Calculated properties

When polar Pca2₁ ZrO2 with cation-site fractions of 6.25% Y and 6.25% V (mechanically free, single Zr28Y2V2O64 SQS, monodomain, long axis as 1, polarization as 3, sign of P taken from the fluorite reference) is calculated with HSE06 (remark: not checked against measurements; the polar phase is strongly distorted; uncertain, as one strain is very soft; functionals disagree widely), the piezoelectric strain constant d33 is 3.4 pm/V.